When orthorhombic YbOsO₃ (space group Cmcm, orthorhombic) is calculated with r2SCAN, the interband ε2 (0.5 eV) is 4.8, the interband ε2 (0.75 eV) is 4.7, the interband ε2 (1 eV) is 4.3, the interband ε2 (1.25 eV) is 3.6, the interband ε2 (1.5 eV) is 4.6 and the interband ε2 (2 eV) is 3.9. When rhombohedral YMgPd₄Al₂ (space group R3̄m, rhombohedral) is calculated with r2SCAN, the interband ε2 (0.5 eV) is 104, the interband ε2 (0.75 eV) is 31, the interband ε2 (1 eV) is 20, the interband ε2 (1.25 eV) is 19, the interband ε2 (1.5 eV) is 18 and the interband ε2 (2 eV) is 5.7. We ran r2SCAN on tetragonal Sc₃PtAg₂ (space group P4/mmm, tetragonal) and found that its interband ε2 (0.5 eV) is 50, its interband ε2 (0.75 eV) is 18, its interband ε2 (1 eV) is 12, its interband ε2 (1.25 eV) is 7.5, its interband ε2 (1.5 eV) is 6.4 and its interband ε2 (2 eV) is 6.1. We ran r2SCAN on cubic Ba₃SrPd (space group Pm3̄m, cubic) and found that its interband ε2 (0.5 eV) is 33, its interband ε2 (0.75 eV) is 35, its interband ε2 (1 eV) is 21, its interband ε2 (1.25 eV) is 19, its interband ε2 (1.5 eV) is 13 and its interband ε2 (2 eV) is 7.3.